Simulation summary

Within DFT (r2SCAN), PtHfSi (No. 62) is found to have an enthalpy of formation of -1.16 eV/atom.

Within DFT (r2SCAN), Sc4Ti2C5 (C2/m) is found to have a cell volume per atom of 13.2 Å³/atom.